Within r2SCAN, orthorhombic GeS4Sn (space group P222_1) (2/2 superlattice) is found to have a ΔHf of -0.41 eV/atom.
A sheet of FeCl2 was studied in r²SCAN+rVV10, where its ΔHf equals -1.06 eV/atom.